Computed values

DFT (r2SCAN) predicts that AuPt2Sr2 (C2/c) has an optical reflectivity R at 450 nm of 43 %, an optical reflectivity R at 550 nm of 46 %, an optical reflectivity R at 633 nm of 47 % and an optical reflectivity R at 650 nm of 47 %. DFT (r2SCAN) gives Pd6SrSb4 (P-6m2) a dNN(Pd–Sb) of 2.64 Å and a dNN(Sr–Sb) of 3.31 Å. DFT (r2SCAN) gives La2Ni4Ga3Sn (P-4m2) a 5d orbital population per La atom (occupied states) of 2.2, an occupied La 5d band centre relative to EF of -2.64 eV, a 4f orbital population per La atom (occupied states) of 0.2, an occupied La 4f band centre relative to EF of -1.67 eV, a 3d orbital population per Ni atom (occupied states) of 8.9 and an occupied Ni 3d band centre relative to EF of -1.82 eV. DFT (r2SCAN) gives NdBi2O4Cl (P4/mmm) a hole eff. mass (ab plane) of 1.0 m₀ and a hole mass parallel to the c-axis of 1.8 m₀. DFT (r2SCAN) gives TlKO2 (R-3m) a bandgap pressure coefficient αP of 39.0 meV/GPa, a computed band gap volume deformation potential of -3.30 eV, a computed slope of the minimum direct gap vs. ln(V/V0) of -3.81 eV and a bulk modulus of 84.8 GPa. DFT (r2SCAN) gives CaGa2Al (Pnma) an interband ε2 at 0.5 eV of 22, an interband ε2 at 0.75 eV of 17, an interband ε2 at 1 eV of 21, an interband ε2 at 1.25 eV of 26, an interband ε2 at 1.5 eV of 22 and an interband ε2 at 2 eV of 23. r2SCAN+rVV10 gives RuHg3O2F6 (P-3m1) a cell volume per atom of 16.7 Å³/atom. DFT (r2SCAN) predicts that Ga2IrRh (P4/mmm) has an average QTAIM atomic volume of Rh of 16.0 Å³, an average QTAIM atomic volume of Ir of 18.3 Å³ and an average QTAIM atomic volume of Ga of 10.3 Å³. DFT (r2SCAN) gives Y3Au7Ga4 (C2/m) a cell volume per atom of 19.4 Å³/atom. DFT (r2SCAN) predicts that Rh3BiH (Pm-3m) has an unscreened free-carrier plasma energy ħω_p of 3.38 eV, a lowest plasmon energy of 17.12 eV, a solar absorptance αs (opaque) of 39 %, a visible light transmission (VLT) through a 10 nm film of 7 % and an average interband dielectric loss factor ε″ over the 800–2500 nm band of 19. DFT (r2SCAN) gives TlSeO4 (R32) a 6s orbital population per Tl atom (occupied states) of 1.4, an occupied Tl 6s band centre relative to the VBM of -2.82 eV, a 6p orbital population per Tl atom (occupied states) of 0.6, an occupied Tl 6p band centre relative to the VBM of -3.65 eV, a 4p orbital population per Se atom (occupied states) of 1.4 and an occupied Se 4p band centre relative to the VBM of -5.43 eV. r2SCAN shifted to the HSE06 gap predicts that InAuMg2S4 (I-42m) has a computed excess of the optical onset over the energy gap of 0.04 eV, a lowest photon energy with direct absorption coefficient α_dir ≥ 10 μm⁻¹ of 3.28 eV, a direct absorption coefficient at 589 nm of 0.00 per μm and a limiting efficiency of a 0.5-micrometre-thick solar cell based on the direct absorption spectrum of 18.0 %.